DFT results

optB88-vdW//rev-vdW-DF2 run on atomic N adsorbed on Al/Ni-terminated NiAl(110) precovered with 7.5 Al(CH3) per nm², 0.94 nm² cell (remark: the same calculation in rev-vdW-DF2 missed its lab check on clean surfaces) finished: formation energy relative to NH3(g) and H2(g) = 1.07 eV, change in adsorption energy relative to the clean surface (positive = weaker binding) = 0.75 eV
r²SCAN run on V_O near an interface of HfO2/SiO2/Si(001), 2.8 Å into the amorphous HfO2 from interface 3, the second interface of SiO2 with HfO2, at a site bonded to 4 Hf, Fermi level at the VBM of Si, against O2 molecules (remark: one site in one model; a nearby site is lower; a lower state of another sort isn't counted; not checked against measurements) finished: formation energy of the +1 charge state = 6.37 eV
rev-vdW-DF2 run on atomic Al adsorbed on Al-terminated Al3Ta(110) precovered with 17.2 Al per nm², A = 1.4 nm² (remark: this method missed its lab check on clean surfaces) finished: formation energy referenced to solid Al = 0.42 eV, change in adsorption energy relative to the clean surface (positive = weaker binding) = 0.17 eV
DD-PBE0 run on O interstitial defect in a low-density amorphous InGaZnO4 network (5.53 g cm⁻³), at a site where it rests at charge 0 as a peroxide ion, with O bonded to Zn at 2.06 Å, Ga at 2.28 Å, In at 2.38 Å, and O bonded to Zn at 2.01 Å, In at 2.19 Å, Fermi level at the conduction band minimum, against ½O2 (remark: a learned potential made the glass; not checked against measurements, and a related check on crystals missed; a single hole may be bound too weakly; one site in one model) finished: energy required to form the defect in charge state -1 = -0.57 eV